Calculated properties

Q: What does DFT (r2SCAN) give for Fe₆Pd₁₂Cu (R3̄, No. 148)?
A: The ħω_p is 5.00 eV, the vF,rms is 4.83 ×10⁵ m/s, the ρ·λ is 13.9 ×10⁻¹⁶ Ω m², the minimum plasma energy ħω_p is 4.93 eV, the largest principal value of ωp is 5.15 eV and the ρλ along the most favorable axis is 13.6 ×10⁻¹⁶ Ω m².

Q: What does r2SCAN+rVV10 shifted to the HSE06 gap give for CsRbSiTe2S (C2/m)?
A: The static index of refraction (electronic only) is 2.08, the ion-clamped dielectric constant is 4.34, the 589 nm refractive index is 2.20, the long-wavelength birefringence is 0.244, the optical birefringence at 589 nm is 0.333 and the Abbe's number is 12.

Q: What does r2SCAN+rVV10 give for C₈H₁₂N₆NiO₆ (P2₁/c, No. 14)?
A: The shear modulus μ is 6.8 GPa, the Young's modulus E is 18.5 GPa, the Poisson's ratio σ is 0.37, the volumetric mass density is 1.80 g/cm^3, the K is 18.4 GPa and the elastic anisotropy index Aᵁ is 18.

Task: estimate the DFT (r2SCAN) result for ScTaAl₂ (P4/mmm, No. 123).
Answer: CIELAB lightness 77, color coordinate a* 0.00, yellowness (b*) 1 and chroma C* 1

Task: estimate the r2SCAN+rVV10 result for CsTcHBr6 (P-1).
Answer: conduction-band density-of-states effective mass 9.8 m_e, effective density of states in the conduction band at 300 K 7.7e+20 per cm³, energy separation to the next conduction band of the same spin 0.06 eV, hole eff. mass 2.8 m_e, hole DOS effective mass 2.7 m_e and hole effective density of states (Nv) at 300 K 1.1e+20 per cm³

Q: What does DFT (r2SCAN) give for Mg4Ir7Ge6 (Im-3m)?
A: The magnitude of CQ(Ge) is 25.4 MHz and the highest ν_NQR(Ge) is 4.23 MHz.

Task: estimate the DFT (r2SCAN) result for SrNiHfS3 (P21/m).
Answer: DOS at the Fermi level 0.14 per eV per atom

Task: estimate the DFT (r2SCAN) result for Cd₂(SO₄)(OH)₂ (C2/c, No. 15).
Answer: nearest-neighbour H–O distance 0.97 Å, nearest-neighbour S–O distance 1.48 Å and nearest-neighbour Cd–O distance 2.20 Å

Q: What does r2SCAN+rVV10 give for CmTeCl (P4/nmm, No. 129)?
A: The dNN(Cm–Cl) is 2.94 Å and the dNN(Cm–Te) is 3.21 Å.

Task: estimate the DFT (r2SCAN) result for AuSb (Cm).
Answer: occupation n_5d per Au atom 9.6, Au 5d-band center vs. EF (occupied states) -4.70 eV, occupation n_5s per Sb atom 1.8, Sb 5s-band center vs. EF (occupied states) -9.29 eV, occupation n_5p per Sb atom 3.3 and Sb 5p-band center vs. EF (occupied states) -3.46 eV

Q: What does r2SCAN+rVV10 give for Rb₂Cr₂SnSe₆ (C2/m, No. 12)?
A: The occupation n_5p per Sn atom is 2.0, the occupation n_4p per Se atom is 4.7 and the centroid of the occupied Se 4p PDOS (E_VBM = 0) is -2.20 eV.

Task: estimate the r2SCAN with spin–orbit coupling result for AgBiCl₄ (C2/c, No. 15).
Answer: spin-orbit-induced spin splitting in the valence band 0.00 meV, valence-band spin-splitting strength αv 0.00 eV Å, conduction-band spin splitting 0.00 meV and conduction band spin splitting parameter αc 0.00 eV Å

Task: estimate the r2SCAN+rVV10 result for Rb2TeSe2 (Imm2).
Answer: energy above the ground-state hull 20 meV per atom, energy of cohesion 2.89 eV/atom, volumetric mass density 4.57 g/cm^3 and formation energy with SOC -0.970 eV/atom

Task: estimate the r2SCAN+rVV10 result for La6SiAs2Te3 (C2/m).
Answer: stiffness coefficient c44 65.6 GPa, stiffness coefficient c55 30.5 GPa, stiffness coefficient c66 25.2 GPa, stiffness coefficient c15 19.2 GPa, stiffness coefficient c25 -10.6 GPa and stiffness coefficient c35 -8.2 GPa

Q: What does DFT (r2SCAN) give for Ca₃ZrPd₄ (P4/mmm, No. 123)?
A: The shear modulus μ is 28.2 GPa, the Young's modulus E is 74.8 GPa, the Poisson's ratio σ is 0.33, the volumetric mass density is 6.30 g/cm^3, the K is 72.4 GPa and the elastic anisotropy index Aᵁ is 0.21.

Q: What does DFT (r2SCAN) give for LaCoPO (lanthanum cobalt oxyphosphide) (P4/nmm, No. 129)?
A: The ε2 at 3 eV excluding the intraband (Drude) term is 4.4 and the ε2 at 5 eV excluding the intraband (Drude) term is 5.6.